Calculated properties

According to r2SCAN+U, TaMnCa<sub>2</sub>O<sub>6</sub> in P-1 has a stiffness coefficient c<sub>44</sub> of 106 GPa, a stiffness coefficient c<sub>55</sub> of 90.6 GPa, a stiffness coefficient c<sub>66</sub> of 73.0 GPa, a stiffness coefficient c<sub>14</sub> of 4.7 GPa, a stiffness coefficient c<sub>15</sub> of -9.7 GPa and a stiffness coefficient c<sub>16</sub> of -24.3 GPa. At the r2SCAN meta-GGA level, Ga<sub>3</sub>Ir<sub>2</sub>Ca<sub>3</sub> in Pnma shows a N_3d(E<sub>F</sub>) of Ca in states/(eV·Ca atom) of 0.32, a N_5d(E<sub>F</sub>) of Ir in states/(eV·Ir atom) of 0.41, a N_4s(E<sub>F</sub>) of Ga in states/(eV·Ga atom) of 0.030 and a N_4p(E<sub>F</sub>) of Ga in states/(eV·Ga atom) of 0.46. At the r2SCAN meta-GGA level, AlCu<sub>2</sub>La<sub>2</sub> in Immm shows a formation energy from the elements of -0.3 eV per atom. At the r2SCAN shifted to the HSE06 gap level, CdAu2F12 in C2/c shows a zero-frequency electronic refractive index of 1.75, a high-frequency dielectric constant ε<sub>∞</sub> of 3.07, a refractive index at 589 nm of 1.80, a long-wavelength birefringence of 0.020, a Δn(589 nm) of 0.020 and a V<sub>d</sub> of 24. At the r2SCAN meta-GGA level, SnNb<sub>2</sub>Zr in Cmcm shows an average interband ε₂ between 800 and 2500 nm of 36. At the r2SCAN meta-GGA level, Sn<sub>2</sub>Pt<sub>2</sub>Pd<sub>3</sub> in C2/m shows a Sn 5p electron count per atom (filled states) of 2.6 and a normalized first moment of the occupied Sn 5p projected density of states about E<sub>F</sub> of -4.43 eV. At the r2SCAN shifted to the HSE06 gap level, Cs<sub>3</sub>PuO<sub>4</sub>(OH)<sub>2</sub>·H<sub>2</sub>O in P2<sub>1</sub>/c shows an absorption threshold for vertical transitions at α = 1 μm⁻¹ of 4.18 eV, a calculated absorption onset relative to the band gap of 0.42 eV, an absorption threshold for vertical transitions at α = 10 μm⁻¹ of 4.26 eV, a direct-transition absorption coefficient α(589 nm) of 0.00 per μm and an ideal solar cell efficiency for a 0.5 μm thick absorber with direct absorption only of 0.0 %. According to r2SCAN meta-GGA, Ni<sub>2</sub>TaMg in P4/mmm has a magnitude of e²qQ/h at the Ni site of 2.35 MHz, a maximum nickel nuclear quadrupole resonance (NQR) frequency of 1.17 MHz, a principal EFG component V<sub>zz</sub> at the Mg site of -0.04 ×10²¹ V/m², an EFG asymmetry parameter η at the Mg site of 0.00, a magnitude of e²qQ/h at the Mg site of 0.207 MHz and a maximum magnesium nuclear quadrupole resonance (NQR) frequency of 0.062 MHz.